- Rb2SrPbBr6 in P21/c, -1.2% uniaxial strain along [100]: PBE cell length a 11.49 angstrom, lattice constant b 8.127 angstrom, c 8.505 angstrom, ρ_calc 3.952 g/cc, mean nearest-neighbour (NN) spacing 3.132 angstrom, minimum distance from Rb to its nearest neighbors 3.464 angstrom
- Ti3MoS8 in P-6m2, +2.4% uniaxial strain along [11-20], other dimensions held: PBE (remark: doubtful) mean density of states in a window of roughly ±0.4 eV centred on E_F 0.278 states/eV per atom
- cubic copper monosulfide (CuS) in F-43m, #216: r2SCAN formation energy per atom -0.29 eV/atom; vs experiment: CuS (covellite, P63/mmc): formation enthalpy -53.1 kJ/mol (298.15 K)
- hexagonal K2NCl in P-6m2, #187: PBE (remark: doubtful) V/N 30.2 Å³ per atom
- Bi2Sb4Te9, sheet: rSCAN m_h* (harmonic average over directions) 0.595 mₑ
- 4H-silicon carbide in P6_3mc, #186, started as P63mc (form 1): PBE+D3(BJ) calculated band gap E_g 2.23 eV; vs experiment: band gap 3.28 eV (4H, p-type)
- trigonal ordered Mg0.5Zn0.5Te in P3m1, #156, +2.4% biaxial strain in the (0001) plane, other dimensions held: GLLB-SC electron effective mass m* 0.15 mₑ
- monoclinic ordered CdS0.8Se0.2 in Cm, #8, +1% biaxial strain in the (010) plane: PET-OMAD-S (machine-learned potential) V/N 25.6 Å³ per atom
- trigonal Al3Ga2InN6 in P3m1, #156, +2.25% shear strain between [1-100] and [0001]: PBEsol electron effective mass m* 0.25 mₑ
- hexagonal HfTaSe4 in P-6m2, #187: rev-vdW-DF2 minimum optical phonon frequency ω_min at the Γ point (imaginary modes negative) 10.68 1/cm
- rhombohedral AlInSe3 in R-3, #148: mBJ electron effective mass m* 0.10 mₑ
- AlB2-type hafnium diboride in P6/mmm, #191: WC mean density of states in a window of roughly ±0.2 eV centred on E_F 0.096 states/eV per atom
- trigonal Au6Cs4S5 in P31m, #157: PBEsol m_h* (harmonic average over directions) 2.668 mₑ
- tetragonal SnZrPb2O6 in P4/mmm, #123: PBEsol V/N 13.8 Å³ per atom
- In5Sb4As in R3m: PET-MAD-S 1.6 (machine-learned potential) (remark: without LO-TO splitting) highest-frequency Γ mode without LO–TO splitting 210 1/cm
- MgZnO2 in P3m1, +2% biaxial strain in the (0001) plane, other dimensions held: rigid-ion Morse (force field) (remark: without LO-TO splitting) highest-frequency Γ mode without LO–TO splitting 605 1/cm